| Compound | Symmetry | Method | Remark | Result | measured |
|---|---|---|---|---|---|
| MgGe2O5 | P-1 | MACE-MPA-0 (machine-learned potential) | - | G_H 78.90 GPa; VRH-averaged elastic modulus E 198.8 GPa; ω_max(Γ) of the simulation cell 776.9 cm^-1; Poisson's ratio ν_H in the Hill approximation 0.260; aggregate compressional wave velocity V_P 7.039 km s⁻¹; isotropic aggregate V_S 4.008 km s⁻¹ | - |
| ordered Ta0.5Nb0.5C | C2/m | SevenNet-0 (machine-learned potential) | - | G_H 133.4 GPa; VRH-averaged elastic modulus E 349.0 GPa | - |
| PbSiGe2 | Cm | PBE | doubtful: differences from other cells or methods may come from unequal k-meshes, smearings or other settings | G_H 29.58 GPa; VRH-averaged elastic modulus E 73.87 GPa; Poisson's ratio ν_H in the Hill approximation 0.249; aggregate compressional wave velocity V_P 3.890 km s⁻¹; isotropic aggregate V_S 2.249 km s⁻¹; Debye temperature (elastic) 247.7 K | - |
| ordered Cs1.5Rb0.5Se3 | Cm | MACE-MPA-0 (machine-learned potential) | doubtful: it relaxed to a cell whose proportions differ from the given one's by over 8% | G_H 4.35 GPa; VRH-averaged elastic modulus E 11.49 GPa; ω_max(Γ) of the simulation cell 237.6 cm^-1; energy relative to the composition-weighted average of Rb2Se3 and Cs2Se3 in their Cmc21 forms 3.560 meV/atom; Poisson's ratio ν_H in the Hill approximation 0.320; aggregate compressional wave velocity V_P 2.042 km s⁻¹ | - |
| BaSr2TiSn2O9 | P-3m1 | rigid-ion Morse (force field) | - | G_H 90.60 GPa; VRH-averaged elastic modulus E 228.2 GPa; elastic tensor component C11 285.9 GPa; elastic tensor component C12 98.94 GPa; elastic tensor component C13 89.78 GPa; elastic tensor component C33 295.4 GPa | - |
| Zn4TeSe3 | P-43m | Stillinger-Weber (force field) | - | G_H 32.85 GPa; VRH-averaged elastic modulus E 85.57 GPa; ω_max(Γ) of the simulation cell 323.4 cm^-1; energy relative to the composition-weighted average of ZnTe and ZnSe in their F-43m forms 17.43 meV/atom | - |
| GaAlNP | Pmn21 | r2SCAN | - | G_H 66.51 GPa; VRH-averaged elastic modulus E 168.5 GPa; Poisson's ratio ν_H in the Hill approximation 0.267; Vickers hardness (empirical model) 10.04 GPa; aggregate compressional wave velocity V_P 7.360 km s⁻¹; isotropic aggregate V_S 4.153 km s⁻¹ | - |
| Al2B2P3N | Fmm2 | PET-OMat-S (machine-learned potential) | - | G_H 82.61 GPa; VRH-averaged elastic modulus E 205.5 GPa; ω_max(Γ) of the simulation cell 748.3 cm^-1; energy relative to the composition-weighted average of AlBN2 and AlBP2 in their P-4m2 forms 133.4 meV/atom; Poisson's ratio ν_H in the Hill approximation 0.244; aggregate compressional wave velocity V_P 9.367 km s⁻¹ | - |
| Al4PBi2Sb | I-42m | PET-MAD-S 1.6 (machine-learned potential) | - | G_H 30.30 GPa; VRH-averaged elastic modulus E 76.46 GPa; elastic tensor component C11 80.09 GPa; elastic tensor component C12 39.49 GPa; elastic tensor component C13 40.07 GPa; elastic tensor component C33 82.04 GPa | - |
| zinc-blende CdS | F-43m | PBE+D3 | - | G_H 16.65 GPa; VRH-averaged elastic modulus E 45.71 GPa; elastic tensor component C11 71.66 GPa; elastic tensor component C12 53.99 GPa; elastic tensor component C44 25.41 GPa; Poisson's ratio ν_H in the Hill approximation 0.373 | CdS (hexagonal, P63mc): shear modulus 15 GPa (polycrystal, 293 K), Young's modulus 42 GPa (293 K, polycrystal average from single-crystal data), Poisson's ratio 0.38 (293 K, polycrystal average from single-crystal data) |
| MgZnCdO3 | Cm | SevenNet-l3i5 (machine-learned potential) | - | G_H 32.33 GPa; VRH-averaged elastic modulus E 88.36 GPa; ω_max(Γ) of the simulation cell 548.5 cm^-1; energy relative to the composition-weighted average of MgZn2O3 and MgCd2O3 in their Cm forms 6.104 meV/atom | - |
| ordered Al0.5In1.5O3 | R3 | MACE-MPA-0 (machine-learned potential) | - | G_H 75.54 GPa; VRH-averaged elastic modulus E 196.6 GPa; elastic tensor component C11 295.7 GPa; elastic tensor component C12 138.8 GPa; elastic tensor component C13 100.5 GPa; elastic tensor component C33 234.3 GPa | - |